DFT results

[HISS] a Ge vacancy near the interface of SiO2 on Si0.75Ge0.25(110) strained to Si, 2.9 Å into the Si0.75Ge0.25 from interface 1, at a site bonded to 1 Ge + 3 Si (remark: one site in one model; one charge is only metastable; the defect moves or rebonds away from this site; a nearby site is lower; a lower state of another sort isn't counted; not converged with the cell's size; the same calculation in HSE06 missed its lab check): E_t − E_v (+2/+1), Si0.75Ge0.25 = -0.01 eV
[TASK] interstitial H near the interface of pseudomorphic Si on Si0.75Ge0.25(001), 6.8 Å into the Si from interface 1, bonded to 2 Si at charge +1, bonded to 1 Si at charge -1 (remark: one site in one model; a metastable level in HSE06; the same calculation in HSE06 missed its lab check): E_t − E_v (0/-1), Si0.75Ge0.25 = 0.41 eV